Calculated properties

1. free-standing HfO2 slab (parent phase: monoclinic P21/c, orientation: (-111), cation layers: 6), with 2 H2O taken up on each face, doped with 1 Ti for Hf per 44 Å² cell, dopants in the middle layers: r²SCAN+rVV10 (remark: not checked against measurements) solution energy (taking up rutile TiO2 and giving off monoclinic HfO2) 0.325 eV per Ti